Q: What does DFT (r2SCAN) give for Sc₂Si (P4/mbm, no. 127)?
A: The density is 3.04 g/cm³, the energy above competing phases is 325 meV/atom, the cohesive energy is 4.64 eV/atom and the states at Fermi level is 0.62 per eV per atom.

Task: estimate the r2SCAN+U result for Li5Fe3(PO4)4 (P21/c).
Answer: formation energy -2.4 eV/atom

Q: What does r2SCAN+U give for β-Ni₂P₂O₇?
A: The formation energy is -2.1 eV/atom.

Q: What does DFT (r2SCAN) give for SnPO₃Cl₃ (P-1, no. 2)?
A: The density is 2.46 g/cm³, the energy above competing phases is 10 meV/atom and the cohesive energy is 4.07 eV/atom.

Task: estimate the DFT (r2SCAN) result for YNiRuIrPdZn (Cm, no. 8).
Answer: volume 15 Å³/atom

Task: estimate the hybrid DFT (HSE06) result for HfTi₂O₆ (C2/m, no. 12).
Answer: calculated least direct gap 4.89 eV

Task: estimate the DFT (r2SCAN) result for the (001) face of CsCuGeS₄ (P4₂/mnm, no. 136) (remark: may be polar).
Answer: surface energy 0.3 J/m2

Q: What does DFT (r2SCAN) give for MoFe (R-3m, no. 166)?
A: The volume is 13 Å³/atom.

Q: What does r2SCAN+rVV10 give for Ga₄BiAs₃ (P-43m, no. 215)?
A: The density is 6.02 g/cm³, the energy above competing phases is 57 meV/atom, the cohesive energy is 3.26 eV/atom and the states at Fermi level is 0.00 per eV per atom.

Task: estimate the DFT (r2SCAN) result for YAu₃O₆ (C2/c, no. 15).
Answer: formation energy -1.1 eV/atom

Task: estimate the r2SCAN+U result for Ca₂TiF₆ (P-3m1, no. 164) (remark: the magnetic order is undecided).
Answer: largest atomic moment 1.47 μB, magnetisation 0.20 T and lead of parallel spins over the best other order 0.0 meV per magnetic atom

Task: estimate the DFT (r2SCAN) result for Sr₂HfRuO₆ (I4/m, no. 87).
Answer: density 7.10 g/cm³, energy above competing phases 8 meV/atom, cohesive energy 6.17 eV/atom and states at Fermi level 0.28 per eV per atom

Task: estimate the r2SCAN+rVV10 result for LaW₂As₅ (P2₁, no. 4).
Answer: magnetic moment 0.0 μB/atom

Task: estimate the r2SCAN+rVV10 result for CuMgNiCoSe4 (I-4).
Answer: volume 21 Å³/atom

Task: estimate the DFT (r2SCAN) result for Ni2Al3Si (P4/nmm).
Answer: formation energy -0.5 eV/atom

Task: estimate the HSEsol result for Na₂W₄O₁₃ (P-1, no. 2).
Answer: calculated band gap 4.5 eV

Q: What does DFT (r2SCAN) give for Au₂TiSi (Pmmm, no. 47)?
A: The magnetic moment is 0.0 μB/atom.

Q: What does r2SCAN+rVV10 give for Al2SnAs2 (Amm2)?
A: The volume is 24 Å³/atom.

Task: estimate the r2SCAN+rVV10 result for Ag₂Se₃ (R-3m, no. 166) (no spin).
Answer: formation energy 0.0 eV/atom

Task: estimate the r2SCAN+U+rVV10 result for NiSn₂O₅ (P-1, no. 2).
Answer: formation energy -1.7 eV/atom

Q: What does DFT (r2SCAN) give for BaSnMoO₆ (P-1, no. 2)?
A: The volume is 15 Å³/atom.

Task: estimate the DFT (r2SCAN) result for Sr₂Fe₃O₆Te (I4/mmm, no. 139).
Answer: largest atomic moment 3.47 μB, magnetisation 0.00 T and lead of parallel spins over the best other order -485 meV per magnetic atom

Q: What does DFT (r2SCAN) give for Cr₈B (Pmmn, no. 59)?
A: The magnetic moment is 0.0 μB/atom.

Task: estimate the hybrid DFT (HSE06) result for As₅F₃ (P-3, no. 147).
Answer: calculated band gap 2.2 eV